First-principles data

V_O with NH added, near the amorphous Al2O3/amorphous InGaZn4O7 interface (d_int = 0.1 Å (in a-Al2O3, from interface #1)) was studied in TASK (remark: one site in one model; a metastable level in HSE06; the passivant doesn't stay bonded at the defect; includes a wider rearrangement of the stack; the same calculation in HSE06 missed its lab check), where its Et − Ev (+2/+1), a-InGaZn4O7 equals 0.87 eV.

Within HISS, O-vacancy defect near the interface of an amorphous HfO2 film on amorphous InGaZn4O7 (layer: amorphous InGaZn4O7, distance from interface 2: 2.9 Å, bonded atoms: 1 Ga + 3 Zn) (remark: one site in one model; one charge is only metastable; the glass itself may hold the carrier; a lower structure may be missing; the same calculation in HSE06 missed its lab check) is found to have an Et − Ev (+2/+1), a-InGaZn4O7 of 3.84 eV and an Et − Ev (+2/0), a-InGaZn4O7 of 3.62 eV.